Computed values

Formula  Case  Theory  Total spin population on the O atoms [electrons]  Total spin population on the Sc atoms [electrons]  Total spin population on the Zr atoms [electrons]
monoclinic ZrO₂  vacancy-scandium pair (V_O–Sc_Zr), net charge +2, electron spin 1/2, host O site with 3 bonds to Zr averaging 2.09 Å, symmetry close to C1  HSE06  1.03  -0.01  -0.02